DFT results

Compound & System & Theory & Remark & log10 of the forward rate constant in s⁻¹ at 200 °C & log10 of the forward rate constant in s⁻¹ at 300 °C & log10 of the forward rate constant in s⁻¹ at 400 °C \\
\hline
the reaction Ti(N(CH3)2)2Cl2* → Ti(CH3NCH2)(N(CH3)2)Cl2* + H* on Al-terminated Al3Ti(110) precovered with 17.1 H per nm² & 1.4 nm² cell & harmonic transition-state theory on r2SCAN+rVV10//rev-vdW-DF2 & the same calculation in rev-vdW-DF2 missed its lab check on clean surfaces' barriers; the layer rearranges into a higher form than its reference, and a lower one may exist; the barrier may be far too high, as the path may not begin at the reactant's lowest pose; the search may have missed a lower arrangement of the layer; the barrier may be too low, as DFT didn't follow the whole path; may be too fast, as any rise to the separated fragments isn't counted & -0.7 & 1.7 & 3.3 \\